DFT results

Q: What does HSE06 give for orthorhombic Cs₈LiNi₁₁S₁₆ (space group Amm2, #38)?
A: The calculated widest band gap in the vicinity of the Fermi level is 1.807 eV and the calculated energy gap between occupied and unoccupied states is 0.000 eV.